Calculated properties

| compound | space group | case | functional | remark | result |
|---|---|---|---|---|---|
| D03 Fe$_3$Al | - | lithium incorporated on the iron sublattice ($\mathrm{Li_{Fe}}$) (next to 8 Fe), 1/24 substitution | PBEsol+DMFT | - | maximum PM-phase persistent d-shell moment 2.311 Bohr magnetons; largest instantaneous d-electron local moment 2.605 Bohr magnetons |
| Sc$_2$PBi | R-3m | neutral interstitial hydrogen atom ($\mathrm{H_{i}}$), 28 atoms/cell | r²SCAN+D3(BJ)-ATM | - | DOS near E$_F$ (about ±0.4 eV) 0.317 states/eV per atom |
| GaAl$_2$BN$_4$ | I-4 | zinc incorporated on the gallium sublattice ($\mathrm{Zn_{Ga}}$), 1/5 substitution | DFT-LDA | doubtful: the moment doesn't fit the electron count, so bands are partly filled on this k-mesh | total spin magnetic moment of the cell 0.749 Bohr magnetons; largest on-site spin moment 0.077 Bohr magnetons |
| TiAgIn | C2/m | - | r²SCAN | - | cell volume per atom 18.8 Å³/atom |